{"compound": "PbSnSSe", "space_group": "R3m", "system": "biaxially strained by -1% in the (0001) plane", "method": "GGA-PBEsol", "out-of-plane strain ε_⊥ for the (0001) orientation [%]": 1.085}